{"compound": "Cu5Al2", "space_group": "R-3m", "system": "(10-11) surface, 11.5 Å film", "method": "MACE-MPA-0 (machine-learned potential)", "remark": "doubtful: the cells may differ in a second way, such as a distortion that only some of them made, so their differences needn't come from the stated change", "surface energy per unit area [J/m2]": 1.06}
{"compound": "In2Ga3P4As", "space_group": "Imm2", "system": "neutral P vacancy (site 2 of 4), 30-atom cell", "method": "DFT (r2SCAN)", "average outward movement of the atoms coordinating the defect site [Å]": -0.294, "maximum host-atom displacement [Å]": 0.340}
{"compound": "AuNVZr2", "space_group": "#123", "method": "DFT (LDA)", "mean density of states in a window of roughly ±0.4 eV centred on EF [states/eV per atom]": 0.783}
{"compound": "HfMn4As2", "space_group": "P42/mnm", "system": "(100) surface, 10.4 Å film", "method": "PBEsol+DMFT", "maximum dynamically screened moment of a d shell in the paramagnetic state [μ_B]": 3.552, "largest instantaneous d-shell magnetic moment [μ_B]": 3.710}
{"compound": "Li2UN2", "space_group": "P-3m1", "method": "DFT (LDA)", "mean density of states in a window of roughly ±0.2 eV centred on EF [states/eV per atom]": 0.976, "spin polarization ratio near the Fermi energy [%]": 33.00, "largest atomic spin magnetic moment [μ_B]": 1.124}
{"compound": "Ba3HfO9Ti2", "space_group": "#164", "system": "substitutional vanadium impurity at the Ti site, 1/4 substitution", "method": "r²SCAN-L", "net spin magnetisation per cell [μ_B]": 1, "largest atomic spin magnetic moment [μ_B]": 0.923}
{"compound": "B6Rh8Sr3", "space_group": "#69", "system": "N_B center (5-fold site), 1/12 substitution", "method": "DFT (r2SCAN)", "mean density of states in a window of roughly ±0.4 eV centred on EF [states/eV per atom]": 0.260}
{"compound": "Ruddlesden-Popper F7K3Ni2", "system": "Se_F center (site 3 of 3), 1/14 substitution", "method": "r²SCAN+rVV10", "remark": "not the ground state; doubtful: the moment doesn't fit the electron count, so bands are partly filled on this k-mesh", "theoretical maximum bandgap in the neighbourhood of the Fermi energy [eV]": 0.601, "theoretical gap between the highest occupied and lowest unoccupied levels [eV]": 0.000}
{"compound": "CuInTe2", "space_group": "#31", "system": "(100) face, 4.4 Å slab", "method": "hybrid DFT (HSE06)", "remark": "doubtful: it includes the strain energy of another functional's geometry", "surface energy per unit area [J/m2]": 0.21}
{"compound": "Au4Pd3Y", "space_group": "#139", "system": "(100) face, 4.1 Å slab", "method": "DFT (r2SCAN)", "surface energy per unit area [J/m2]": 1.26}
{"compound": "FeGaIrTi", "space_group": "#216", "system": "(110) face, 4.2 Å slab", "method": "vdW-DF2", "electron work function [eV]": 4.68}
{"compound": "Al8IrRh2", "space_group": "#1", "system": "neutral N_i center, 33 atoms per supercell", "method": "r²SCAN+SOC", "mean density of states in a window of roughly ±0.4 eV centred on EF [states/eV per atom]": 0.279}
{"compound": "AlAs2Ga", "space_group": "#6", "method": "DFT (r2SCAN)", "a [Å]": 6.946, "cell parameter along the b axis [Å]": 4.013, "lattice parameter c [Å]": 9.825}
{"compound": "BrOSc", "space_group": "#59", "system": "sheet, 2-layer slab", "method": "SCAN+rVV10", "CBM depth below vacuum [eV]": 3.82}
{"compound": "Au4GaSnSb2", "space_group": "I4/mmm", "system": "(100) surface, 11.2 Å film", "method": "HISS", "electron work function [eV]": 4.63}
{"compound": "CuO6Ta2", "space_group": "#44", "system": "Co_Cu center, 1/4 substitution", "method": "N12", "remark": "doubtful: the moment doesn't fit the electron count, so bands are partly filled on this k-mesh", "net spin magnetisation per cell [μ_B]": 4.111, "largest atomic spin magnetic moment [μ_B]": 2.560}